Computed values

With r²SCAN, we obtain for a complex of a substitutional C impurity at the Si site and a substitutional Al impurity at the Si site in β-silicon nitride (net magnetization 0 μB (q = -1), 1 μB (q = -2)) (remark: the pair isn't bound at some charges) an offset ΔQ of the potential energy curve minima for charge states -1 and -2 of 3.32 amu^½ Å and a largest atomic displacement between the -1 and -2 charge states of 0.48 Å.

Calculations on Ga on Hf's site next to a vacancy of O in HfZrO4 (Pc) (on the O site with 2 Hf + 1 Zr neighbours at a mean 2.11 Å, net spin 1 μB at charge -2 and 0 μB at charge -3) with HISS (remark: it has rearranged away from the named sites) yield an offset ΔQ of the potential energy curve minima for charge states -2 and -3 of 3.30 amu^½ Å and a largest atomic displacement between the -2 and -3 charge states of 0.28 Å.